Computed values

outward hopping of F at the Si termination of PtSi(011) (axes b < a < c, the most weakly bound atom of an adsorbed layer of 5.1 F atoms/nm² (4 per cell), with the others left on the surface, from its most stable site 2.37 to 4.73 Å deep to that up to 2.37 Å deep) was studied in r2SCAN+rVV10 on rescaled rev-vdW-DF2 geometries (remark: not checked against measurements), where its overall activation barrier E_a (not ZPE-corrected) equals 1.42 eV.

The C_Si–C_N center in beta-silicon nitride (in its lowest form at each charge) was studied in DFT (r2SCAN) (remark: the supercell may bias an open shell's anisotropy; not checked against measurements), where its rate of change of formation energy with (001) in-plane biaxial tensile strain at charge 0 equals 107 meV/%, its dE_f/dε for uniaxial stress ∥ [100] (ε > 0 in tension, q = 0, min. over orientations) equals 10 meV/% and its maximum ∂E_form/∂ε over orientations, uniaxial tension along [100] with lateral relaxation, charge state 0 equals 50 meV/%.

The band of the rock of CH3 bonded to Si (mixed with the antisymmetric Si-C stretch of CH3 bonded to Si; the 2nd highest in wavenumber of 3 such; 2 modes per cell) at the reacting site before the step O-SiMe3* + AlCl3 → O-AlCl2* + SiMe3Cl (earlier: SiMe3(NMe2) binds at O-H and loses NMe2 as HNMe2) on (101)-oriented alpha-cristobalite SiO₂ with 4.9 Q3 Si-OH surface sites per nm² (1.6 nm² cell) was studied in r2SCAN+rVV10 (remark: such values missed their lab check in r2SCAN+rVV10), where its position of the band's lowest-lying mode in the harmonic approximation equals 758 cm^-1 and its harmonic wavenumber of the highest mode in the band equals 768 cm^-1.

Within hybrid DFT (HSE06), F_O in cubic lanthanum oxide in Ia3̄ (with the pure elements as reservoirs) (remark: not checked against measurements) is found to have a defect formation energy with E_F halfway between the VBM and CBM of -1.68 eV, a ground-state defect charge for E_F − E_V = E_g/2 of 1 e, a formation energy (charge +1, Fermi level at VBM) of -4.15 eV and a formation energy (charge 0, Fermi level at VBM) of 0.27 eV.

Within hybrid DFT (HSE06), the In_Hf–F_O center in monoclinic hafnium oxide (charge +1, spin 1/2, on the O site with 3 Hf at a mean 2.08 Å, about C1 symmetry, nucleus: Hf with 7 O at 2.04 to 2.26 Å, 2.26 Å from the atom with the most spin) (remark: the isotropic part lacks core polarization) is found to have a principal component of A(¹⁷⁷Hf) with the smallest absolute value of -12.1 MHz, a principal component of A(¹⁷⁷Hf) with the second-largest magnitude of -12.9 MHz and a principal component of A(¹⁷⁷Hf) with the largest absolute value of -14.3 MHz.

C on Al's site next to a vacancy of Al in alpha-Al2O3 in R-3c (charge +2, spin 2, about C1 symmetry, nucleus: O with 3 Al at 1.87 to 1.94 Å, 9.35 Å from the atom with the most spin, mean of 2 alike) was studied in hybrid DFT (HSE06) (remark: the ground state is unsure), where its spin-up minus spin-down p occupation in the atom's PAW sphere equals 0.636 electrons.

Within rev-vdW-DF2, CH₃CH(CH₃)NCCH₂ adsorbed on Al/Cu-terminated η2-CuAl(001) (axes b < c < a) (remark: this method missed its lab check) is found to have a surface binding energy of the adsorbate, E_b (negative if bound) of -2.71 eV and a ΔE_f (vs. CH₄(g), NH₃(g), H₂(g)) of 3.45 eV.

Within optB88-vdW//rev-vdW-DF2, the dissociation of SiH₃N(CH₃)₂* into SiH₂N(CH₃)₂* and H* on the Si-terminated (112) surface of tetragonal WSi₂ precovered with 14.5 Si/nm² (1.24 nm² cell) (remark: the same calculation in rev-vdW-DF2 missed its lab check on clean surfaces' barriers; the search may have missed a lower arrangement of the layer) is found to have a forward activation barrier from the adsorbed reactant of 0.80 eV and a saddle-point energy with respect to the gaseous reactant of -0.41 eV.